Simulation summary

| Crystal | Space group | Case | Theory | Remark | Result |
|---|---|---|---|---|---|
| Ta2Cr2O11 | R-3m | sheet, 2 layers | LDA+U | - | VBM depth below vacuum 8.5 eV |
| In2Al2P3Sb | Cm, No. 8 | - | DFT (PBEsol) | - | electronic density of states near the Fermi level (within about 0.4 eV) 0.115 states/eV per atom |
| Cs2LiBi | Cmcm | Te substituting for Bi, 1 in 8 | HSE06 hybrid DFT | - | calculated width of the largest electronic gap close to E_F 0.857 eV; calculated gap between the highest occupied and lowest unoccupied levels 0.000 eV |
| (100)-oriented MnPdNiGa surface | I-4m2, No. 119 | 3.8 Å thin film | DFT (PBEsol) | doubtful | E_vac − E_F 4.4 eV |
| Li2PdSb | F-43m | neutral Li vacancy (next to 4 Li and 4 Sb), 32-atom cell, from the pure elements | HSE06 hybrid DFT | doubtful: it includes the strain energy of another functional's geometry | ΔE_f 1.1 eV |
| YbRh6P4 | P3, No. 143 | - | r2SCAN meta-GGA | doubtful | electronic density of states near the Fermi level (within about 0.4 eV) 1.628 states/eV per atom |
| ScCu5Ga6Si | Cm, No. 8 | short dopant–dopant distance | DFT (PBEsol) | - | electronic density of states near the Fermi level (within about 0.4 eV) 0.274 states/eV per atom |
| Pt4NiCu11 | Fmmm, No. 69 | neutral V_Cu (site 4 of 5), 32-site supercell, all Δμ = 0 relative to the elemental phases | r2SCAN meta-GGA | - | ΔE_f 1.4 eV |
| Ta4Cr3C7 | R3, No. 146 | vanadium atom occupying a Ta lattice site (site 1 of 2), 1 in every 8 substituted | r2SCAN meta-GGA | - | electronic density of states near the Fermi level (within about 0.4 eV) 0.316 states/eV per atom; spin polarization ratio near the Fermi energy 12.87 %; M_tot per cell 13.75 μ_B; maximum spin magnetic moment on a single atom 2.322 μ_B |
| BaGa3Al4 | P4/mmm, No. 123 | La_Ba, 1 in every 4 substituted | HSE06 hybrid DFT | - | electronic density of states near the Fermi level (within about 0.4 eV) 0.237 states/eV per atom |
| ZnInNO | Pmc21 | neutral In vacancy, 32-atom cell | r2SCAN meta-GGA | - | mean outward relaxation of the nearest neighbours around the defect 0.241 Å; maximum atomic displacement in the host lattice 0.334 Å |
| (111)-oriented Ti3In surface | Pm-3m, No. 221 | 9.5 Å thin film | HSE06 hybrid DFT | doubtful: it includes the strain energy of another functional's geometry | E_surf 1.8 J/m2 |
| ReO3-type WO3 | - | - | r2SCAN meta-GGA | - | Hill-averaged shear modulus G_H 135.0 GPa; VRH Young's modulus 344.2 GPa; elastic stiffness c11 662.8 GPa; elastic stiffness c12 51.69 GPa; elastic stiffness c44 72.43 GPa; VRH Poisson's ratio 0.275 |
| SrRuPF | P4/nmm | (100) surface, 6.0 Å film | vdW-DF3-opt1 | - | electronic density of states near the Fermi level (within about 0.2 eV) 0.475 states/eV per atom |
| YZrSe3 | P2_1/m, No. 11 | - | PET-MAD-S 1.6 (machine-learned potential) | - | ΔH_f -1.8 eV atom⁻¹ |
| Cu2Ga4P2SeS3 | C2, No. 5 | - | HSE06 hybrid DFT | - | bulk modulus B_0 79 GPa |